Mo2Ni3Si (space group P63/mmc, no. 194) by r2SCAN meta-GGA -> formation energy -0.34 eV/atom
BaZnAs2O5 (space group Cmcm) by r2SCAN meta-GGA -> formation energy -1.87 eV/atom
SnIr2O6 (space group Pmn21) by r2SCAN+rVV10 -> formation energy -1.30 eV/atom
MgAu (space group Pnma, no. 62) by r2SCAN meta-GGA -> formation energy -0.55 eV/atom
NiRhSe4 (space group P21/c, no. 14) by r2SCAN meta-GGA -> formation energy -0.39 eV/atom
CuMgAlTe3 (space group Cc, no. 9) by r2SCAN+rVV10 -> formation energy -0.58 eV/atom
Ti4Mo (space group I4/m, no. 87) by GGA-PBEsol -> formation energy -0.04 eV/atom
Cu3FeGaRh3O9 (space group P3m1, no. 156) by r2SCAN+U+rVV10 -> formation energy -1.15 eV/atom
Cr3OsO6F2 (space group Immm, no. 71) by r2SCAN+rVV10 -> formation energy -2.22 eV/atom
MgIn2SnP4 (space group I-42m, no. 121) by r2SCAN+rVV10 -> formation energy -0.38 eV/atom
PdAs2S4 (space group P3) by r2SCAN+rVV10 -> formation energy -0.18 eV/atom
Sc2TiSnO6 (space group P21/m, no. 11) by r2SCAN+rVV10 -> formation energy -3.19 eV/atom
YAu2InSe5 (space group P-1, no. 2) by r2SCAN+rVV10 -> formation energy -0.80 eV/atom
La2Be2ZrO7 (space group P-421m, no. 113) by r2SCAN meta-GGA -> formation energy -3.42 eV/atom
Bi2NiHfO6 (space group P21/c, no. 14) by HSE06+D3 -> formation energy -1.97 eV/atom
TaZn (space group R-3m, no. 166) by r2SCAN meta-GGA -> formation energy -0.14 eV/atom